DFT results

Task: estimate the r2SCAN meta-GGA result for LaScNi2 (Amm2, no. 38).
Answer: average interband ε₂ between 800 and 2500 nm 33

Q: What does r2SCAN meta-GGA give for Zr5S8 (C2/m, no. 12)?
A: The average interband ε₂ between 800 and 2500 nm is 14.

Task: estimate the r2SCAN meta-GGA result for CoCuAs (P4/nmm).
Answer: average interband ε₂ between 800 and 2500 nm 26

Task: estimate the r2SCAN meta-GGA result for La2Ir4SnGe3 (P-4m2, no. 115).
Answer: average interband ε₂ between 800 and 2500 nm 31

Task: estimate the r2SCAN meta-GGA result for Sc2PdGe2 (P4/mbm, no. 127).
Answer: average interband ε₂ between 800 and 2500 nm 24

Q: What does r2SCAN meta-GGA give for Cu2Ag5 (C2/m)?
A: The average interband ε₂ between 800 and 2500 nm is 6.4.

Q: What does r2SCAN meta-GGA give for Sc3Pd4Cd (R-3m, no. 166)?
A: The average interband ε₂ between 800 and 2500 nm is 25.

Q: What does r2SCAN+rVV10 give for La8P3NTe4 (R-3m, no. 166)?
A: The average interband ε₂ between 800 and 2500 nm is 8.8.

Q: What does r2SCAN meta-GGA give for HfZn2Al3 (Cmmm)?
A: The average interband ε₂ between 800 and 2500 nm is 26.

Task: estimate the r2SCAN meta-GGA result for Ta4MoMn (P4/mmm, no. 123).
Answer: average interband ε₂ between 800 and 2500 nm 35

Q: What does r2SCAN meta-GGA give for Mg4Pt2InAl (P-6m2, no. 187)?
A: The average interband ε₂ between 800 and 2500 nm is 18.

Task: estimate the r2SCAN meta-GGA result for V2MoGe (P4_2/mmc, no. 131).
Answer: average interband ε₂ between 800 and 2500 nm 55

Task: estimate the r2SCAN meta-GGA result for LaRh6Ge4 (P-6m2, no. 187).
Answer: average interband ε₂ between 800 and 2500 nm 33

Task: estimate the r2SCAN meta-GGA result for IrGa (C2/m, no. 12).
Answer: average interband ε₂ between 800 and 2500 nm 23

Q: What does r2SCAN meta-GGA give for MgHf2ZrN (P4/mmm, no. 123)?
A: The average interband ε₂ between 800 and 2500 nm is 23.

Q: What does r2SCAN meta-GGA give for Ba2NiIrGa6 (R-3m, no. 166)?
A: The average interband ε₂ between 800 and 2500 nm is 36.

Q: What does r2SCAN meta-GGA give for TaNbPd4 (Pmmm, no. 47)?
A: The average interband ε₂ between 800 and 2500 nm is 25.

Q: What does r2SCAN meta-GGA give for CuAg4Au5 (P4/mmm)?
A: The average interband ε₂ between 800 and 2500 nm is 9.2.

Q: What does r2SCAN meta-GGA give for NiAuZn (Cm, no. 8)?
A: The average interband ε₂ between 800 and 2500 nm is 43.

Q: What does r2SCAN meta-GGA give for SrPd2Sn (Pnma, no. 62)?
A: The average interband ε₂ between 800 and 2500 nm is 24.

Q: What does r2SCAN meta-GGA give for ZrTa5C5 (C2/m)?
A: The average interband ε₂ between 800 and 2500 nm is 33.

Task: estimate the r2SCAN meta-GGA result for MnRh4Ga5 (P4/mmm, no. 123).
Answer: average interband ε₂ between 800 and 2500 nm 34

Q: What does r2SCAN meta-GGA give for Hf2Pt9Sb (P4/mmm, no. 123)?
A: The average interband ε₂ between 800 and 2500 nm is 23.

Task: estimate the r2SCAN meta-GGA result for Cu3Au4Al2 (C2/m).
Answer: average interband ε₂ between 800 and 2500 nm 42

Q: What does r2SCAN meta-GGA give for 5H-CaAlSi (P-6m2, no. 187)?
A: The average interband ε₂ between 800 and 2500 nm is 16.

Q: What does r2SCAN meta-GGA give for Ba2Sr3Ge3Si4 (P-62m)?
A: The average interband ε₂ between 800 and 2500 nm is 13.

Q: What does r2SCAN meta-GGA give for Pd2AgBi (P4/mmm, no. 123)?
A: The average interband ε₂ between 800 and 2500 nm is 38.

Task: estimate the r2SCAN meta-GGA result for Y3Zr4 (P63/m).
Answer: average interband ε₂ between 800 and 2500 nm 42

Task: estimate the r2SCAN meta-GGA result for Sr2Pd3AsP2 (Immm).
Answer: average interband ε₂ between 800 and 2500 nm 21

Task: estimate the r2SCAN meta-GGA result for MgCu4Zn8 (I4/m, no. 87).
Answer: average interband ε₂ between 800 and 2500 nm 19

Q: What does r2SCAN meta-GGA give for Ba2In3Ge (Cm, no. 8)?
A: The average interband ε₂ between 800 and 2500 nm is 22.

Q: What does r2SCAN meta-GGA give for Ho2AlSi2 (Immm, no. 71)?
A: The average interband ε₂ between 800 and 2500 nm is 18.